First-principles data

crystal  space group  system  theory  remark  result
orthorhombic Ca₅NbN₄F₂  Amm2, #38  -  r²SCAN shifted to the HSE06 gap  -  refractive index along the a axis at 589 nm 1.08; n (E ∥ b, λ = 589 nm) 2.25; nc(589 nm) 2.25
hexagonal CoPd₃  P6₃/mmc, #194  -  r2SCAN  -  magnitude of CQ(Pd) 18.6 MHz; highest zero-field quadrupole resonance frequency of the Pd nuclei 5.10 MHz
rhombohedral Mg₄NiAu₂  R3̄m, #166  197Au Mössbauer spectrum  r2SCAN  -  electric quadrupole splitting at the gold nucleus -0.29 mm/s; EFG Vzz (Au) -2.69 ×10²¹ V/m²; asymmetry parameter of the electric field gradient at Au 0.00
SrAg2GeSe2S2  C2  -  GW (G0W0@r²SCAN)  -  calculated Eg^dir 1.71 eV; calculated fundamental gap including spin–orbit effects 1.41 eV; calculated lowest direct energy gap with spin–orbit effects 1.71 eV
monoclinic YWN₃  P2₁/m, #11  W on the Y site  r²SCAN with HSE06 band edges  -  300 K emission peak width (FWHM) for capture of a VBM hole by the +2 charge state 0.48 eV
Ni2Se3  P-31c  -  r²SCAN + spin-orbit coupling  -  Se orbital moment for magnetization along [1 1̄ 0] 0.005 Bohr magnetons
Fe2Ni2Pd2Pt  C2/m  -  r2SCAN  -  EFG Vzz (Pt) 5.63 ×10²¹ V/m²; asymmetry parameter of the electric field gradient at Pt 0.73
InAlP (43.75% In)/AlAs heterojunction, pseudomorphic on AlAs(001)  -  -  HSE06 + spin-orbit coupling  -  Ec(AlAs) - Ec(In₀.₄₃₇₅Al₀.₅₆₂₅P) -0.006 eV
monoclinic Ba₂ZnFe₂F₁₄  Pc, #7  -  r²SCAN+U shifted to the HSE06 gap  -  calculated absorption onset energy minus bandgap 0.01 eV; direct absorption onset at α = 10 μm⁻¹ 1.94 eV; direct absorption coefficient at 589 nm 12 per μm; photovoltaic efficiency limit of a 0.5 μm film from direct optical transitions 26.4 %
rhombohedral Y₃C  R3̄m, #166  -  r2SCAN  -  EFG Vzz (C) 0.58 ×10²¹ V/m²; asymmetry parameter of the electric field gradient at C 0.00
tetragonal YAuGa₃  I4̄m2, #119  197Au Mössbauer spectrum  r2SCAN  -  electric quadrupole splitting at the gold nucleus -1.61 mm/s; EFG Vzz (Au) -15.2 ×10²¹ V/m²; asymmetry parameter of the electric field gradient at Au 0.00
beta-K₂Te₂  -  free carriers (electrons)  r²SCAN + spin-orbit coupling  The undoped crystal's own electrons and holes change the coefficient by 10 μV/K or more up to 10¹⁸ per cm³ at 900 K, and the second set's often at heavier doping and lower temperature too. Those values hang on the gap, and on giving electrons and holes the same relaxation time. r2SCAN usually makes a gap too narrow. HSE06 gives these bands a gap of 1.19 eV  S (600 K, doping 1e+21 cm⁻³) -66 μV K⁻¹
Y3Rh2PtZn3  P-62m  -  r2SCAN  -  EFG Vzz (Pt) 3.18 ×10²¹ V/m²; asymmetry parameter of the electric field gradient at Pt 0.00
HfCr2  Fd-3m  -  r2SCAN  -  CIELAB a* (+ red, − green) -1
orthorhombic Fr₂MnPo₂  Ibam, #72  -  r²SCAN + spin-orbit coupling  -  MAE per unit volume 0.23 MJ/m³; anisotropy energy E_ani 0.34 meV per magnetic atom
ZnGa2Se2S2  C2  -  r2SCAN  -  one-dimensional rms displacement of Zn atoms at 298 K 0.109 Å; one-dimensional rms displacement of Ga atoms at 298 K 0.097 Å; one-dimensional rms displacement of Se atoms at 298 K 0.096 Å; one-dimensional rms displacement of S atoms at 298 K 0.097 Å
2H-MoS₂  P6₃/mmc, #194  substitutional Ti on the Mo site complexed with H at an interstitial site  HSE06  -  binding energy Eb (positive if bound) for Fermi level at the valence band maximum 0.58 eV; binding energy Eb (positive if bound) for Fermi level in the middle of the gap 1.14 eV; binding energy Eb (positive if bound) for Fermi level at the conduction band minimum 0.53 eV
hexagonal ZnWN₂  P6₃/mmc, #194  interstitial W  HSE06  further charges may be stable  (+/2+) double donor level above the valence band 0.61 eV; (+/2+) double donor level below the conduction band 0.35 eV; (0/+) donor level above the valence band 0.71 eV; (0/+) donor level below the conduction band 0.25 eV
Fe4Zn5  I4/mmm  -  r²SCAN + spin-orbit coupling  -  MAE per unit volume -0.93 MJ/m³; anisotropy energy E_ani -0.17 meV per magnetic atom
monoclinic MgPt₂Zn₆  C2/m, #12  -  r2SCAN  -  EFG Vzz (Pt) -8.81 ×10²¹ V/m²; asymmetry parameter of the electric field gradient at Pt 0.27
LiV5Cl12  C2/m  -  r2SCAN  -  Curie–Weiss temperature -147 K
rutile GeO2  P42/mnm  S on O's site, in the growth that favours it most  r²SCAN with HSE06 band edges  further charges may be stable  defect formation energy of the +1 charge state for EF at the valence band edge 2.21 eV
hexagonal Hf₂CoAs₂  P6₃/mmc, #194  -  r²SCAN + spin-orbit coupling  -  MAE per unit volume -0.45 MJ/m³; anisotropy energy E_ani -0.24 meV per magnetic atom
yavapaiite-type BaGe(PO4)2  C2/m  Sb on Ge's site  r²SCAN with HSE06 band edges  -  classical activation energy for non-radiative capture of a hole by the defect with charge -1 0.47 eV